First-principles data

At the optB88-vdW on rev-vdW-DF2 geometries level, an ordered monolayer of the phosphonic acid C6H7O3P (R-PO(OH)2 → RPO3H* + ½ H2, R = phenyl) on (111) face of bare copper (3.64 molecules/nm², 1 per cell) (remark: not checked against measurements) shows a SAM formation energy per molecule vs the unfunctionalized surface and gas-phase precursor (negative if exothermic) of -1.87 eV.
According to BEEF-vdW on rev-vdW-DF2 geometries, an ordered monolayer of the carboxylic acid C3H6O2 (R-COOH → RCOO* + H*, R = ethyl, H* on a surface anion) on ($\bar{1}$11) face of bare monoclinic HfO$_2$ (4.58 molecules/nm², 2 per cell) (remark: not checked against measurements) has a SAM formation energy per molecule vs the unfunctionalized surface and gas-phase precursor (negative if exothermic) of -1.73 eV.
At the optB88-vdW on rev-vdW-DF2 geometries level, an ordered monolayer of the amine C18H39N (R-NH2 → RNH2*, R = octadecyl) on bare anatase TiO$_2$(101) slab (3.45 molecules/nm², 2 per cell) (remark: not checked against measurements) shows a SAM formation energy per molecule vs the unfunctionalized surface and gas-phase precursor (negative if exothermic) of -3.32 eV.
According to BEEF-vdW on rev-vdW-DF2 geometries, an ordered monolayer of the phosphonic acid C6H7O3P (R-PO(OH)2 → RPO3H* + H*, R = phenyl, H* on a surface anion) on bare α-Al2O3(0001) (2.56 molecules per nm², 1 per cell) (remark: not checked against measurements; protons moved, so the layer isn't quite the equation's product; includes a rearrangement of the surface) has a SAM formation energy per molecule vs the unfunctionalized surface and gas-phase precursor (negative if exothermic) of -4.26 eV.
At the rev-vdW-DF2 level, an ordered monolayer of the phosphonic acid C4H11O3P (R-PO(OH)2 → RPO3* + H2, R = butyl) on bare Ru(0001) (4.54 molecules per nm², 2 per cell) (remark: not checked against measurements) shows a SAM formation energy per molecule vs the unfunctionalized surface and gas-phase precursor (negative if exothermic) of -2.20 eV, an areal reaction energy ΔE/A (uncoated surface and gas as reference, ΔE < 0 favorable) of -10.0 eV/nm² and a Φ$_{bare}$ of 5.34 eV.
According to optB88-vdW on rev-vdW-DF2 geometries, an ordered monolayer of the amine C10H6F17N (R-NH2 → RNH2*, R = 1H,1H,2H,2H-perfluorodecyl) on clean Cu$_2$O(111) surface (2.15 molecules/nm², 2 per cell) (remark: not checked against measurements; a non-stoichiometric surface may be more stable; includes a rearrangement of the surface) has a SAM formation energy per molecule vs the unfunctionalized surface and gas-phase precursor (negative if exothermic) of -2.81 eV.
At the BEEF-vdW on rev-vdW-DF2 geometries level, an ordered monolayer of the thiol C12H23F3S (R-SH → RS* + ½ H2, R = 12,12,12-trifluorododecyl) on (110) face of bare tungsten (4.72 molecules/nm², 1 per cell) (remark: not checked against measurements) shows a SAM formation energy per molecule vs the unfunctionalized surface and gas-phase precursor (negative if exothermic) of -2.85 eV and a Φ$_{bare}$ of 5.07 eV.
At the r2SCAN+rVV10 on rev-vdW-DF2 geometries level, an ordered monolayer of the thiol C2H6S (R-SH → RS* + ½ H2, R = ethyl) on (110) face of bare molybdenum (3.58 molecules/nm², 1 per cell) (remark: not checked against measurements) shows a SAM formation energy per molecule vs the unfunctionalized surface and gas-phase precursor (negative if exothermic) of -2.80 eV and a Φ$_{bare}$ of 4.76 eV.
At the r2SCAN+rVV10 on rev-vdW-DF2 geometries level, an ordered monolayer of the amine C4H11N (R-NH2 → RNH2*, R = butyl) on (0001) face of bare cobalt (4.76 molecules/nm², 1 per cell) (remark: not checked against measurements) shows a SAM formation energy per molecule vs the unfunctionalized surface and gas-phase precursor (negative if exothermic) of -1.05 eV and a Φ$_{bare}$ of 5.11 eV.